Computed values

| Formula | Space group | Case | Theory | Remark | Result |
|---|---|---|---|---|---|
| AlB2N3 | P6_3/mcm, hexagonal | sheet, 1-layer slab | DFT-r2SCAN | - | electron affinity 1.27 eV |
| ScIrAu2 | P4/mmm | La substituting for Sc, 1 in 8 | DFT-HSE06 | - | energy of substitution 1.26 eV |
| In2SnMoO8 | Cmmm, orthorhombic | neutral Sn(In) center, 24-atom cell, μi = μi(pure element) | r2SCAN+rVV10 | doubtful: it includes the strain energy of another functional's geometry | energy of formation -0.46 eV |
| In2Ga4P5As | P3m1 | Cd substituting for Ga (site 2 of 4), 1 in 16 | DFT-r2SCAN | - | a-axis lattice constant 3.996 Å; c 19.66 Å; average distance from the dopant site to its 4 nearest neighbors 2.540 Å; lattice volume change on a per-atom basis 0.805 % |
| TlNO2 (thallium(I) nitrite) | P3_121, trigonal | (10-10) face, 6.4 Å thick film | DFT-HSE06 | - | electron affinity 2.66 eV |
| Pd5Au4Ag2 | P-1, triclinic | - | SevenNet-l3i5 (machine-learned potential) | - | isotropic shear modulus μ (Hill approximation) 35.75 GPa; Hill Young's modulus EH 98.69 GPa; Poisson's ratio νH in the Hill approximation 0.380; polycrystalline P-wave velocity 3.662 km/s; transverse acoustic velocity vT in polycrystalline form 1.610 km/s; θD from the mean sound velocity 211.2 K |
| LiMgInO3 | Imm2 | (010) surface, 10.7 Å film | HSEsol | - | computed bandgap 3.73 eV |
| PtPdV6Si4 | Pm | - | PET-OMat-S (machine-learned potential) | - | enthalpy of formation -0.44 eV per atom |
| InGa2AlAs4 | Pmm2 | neutral As-on-In antisite, 32-atom cell | DFT-r2SCAN | - | mean radial displacement of the defect's first coordination shell (positive outward) -0.001 Å; largest host-atom relaxation distance 0.038 Å |
| (11-20)-oriented ordered In0.25Al0.75P0.25As0.75 surface | P3m1, trigonal | 6.1 Å thick film | N12 | - | electron affinity 4.15 eV |
| AlAsO4 | Cmmm | - | DFT-r2SCAN | - | computed min. direct gap 2.323 eV |
| Hg3Se2Te | Cc, monoclinic | - | DFT-PBEsol | - | compression modulus 48 GPa |
| AuCu4 | Immm | neutral Au-on-Cu antisite (next to 1 Au and 11 Cu), 35-atom cell | DFT-PBEsol | - | mean density of states in a window of roughly ±0.4 eV centred on EF 0.294 states/eV per atom |
| ordered HfS0.5Se1.5 | - | neutral v(Se) center (site 2 of 3) in a sheet, 36-site supercell | HSE12 | doubtful | total spin moment ms of the cell 0.000 μB |
| (010)-oriented Au4CuGa surface | Cmmm, orthorhombic | 10.9 Å thick film | DFT-HSE06 | - | mean density of states in a window of roughly ±0.2 eV centred on EF 0.277 states/eV per atom |
| (11-20)-oriented ZrNiSi surface | P6_3mc, hexagonal | 6.0 Å thick film | DFT-PBEsol | doubtful: the cells may differ in a second way, such as a distortion that only some of them made, so their differences needn't come from the stated change | electron work function 4.35 eV |